When a full inhibitor layer of (tert-butyl)(dimethylamino)dimethylsilane (bound by SiMe2(tBu)(NMe2) → SiC8H20N* + ½ H2) on bare W(110) (1.48 nm² cell, 2.0 molecules per nm²) is calculated with r²SCAN+rVV10 (remark: its electronic state is in doubt), the mean interatomic distance of the C-W bonds to the surface is 2.38 Å, the mean interatomic distance of the N-W bonds to the surface is 2.40 Å, the mean Bader charge of the largest adsorbed fragment of a molecule is -0.66 e and the inhibitor-induced change in the dipole moment of the cell, relative to the uninhibited surface, positive if its positive end points away from the surface is 1.55 e Å.